Calculated properties

* TiSi2N4 (space group P-3m1, No. 164): HSE net moment 0.0 μB per atom
* Zr2N2Te (space group P63/mmc, No. 194): HSE net moment 0.0 μB per atom
* Cd2Sn5O9Te2 (space group P1, No. 1): r2SCAN+rVV10 net moment 0.0 μB per atom
* Fe3Co2NiSi2 (space group P42/mcm, No. 132): r²SCAN net moment 1.4 μB per atom
* Ag4ZnP12 (space group P21): r²SCAN net moment 0.0 μB per atom
* ScIn(PO4)2 (space group I-4m2, No. 119): HSE net moment 0.0 μB per atom
* chalcopyrite CuInTe2: HSE net moment 0.0 μB per atom
* zinc blende CuH: HSE06+D3 net moment 0.0 μB per atom
* Cs2HgTiO4 (space group P21/m, No. 11): r2SCAN+U net moment 0.0 μB per atom
* Cu(BF4)F (space group P21/c, No. 14): r²SCAN net moment 0.0 μB per atom
* Sr3ScAs3 (space group Cmce, No. 64): r²SCAN net moment 0.0 μB per atom
* Y3Ga3Cr2O12 (space group Ia-3d, No. 230): r²SCAN (remark: the magnetic order is undecided) net moment 0.0 μB per atom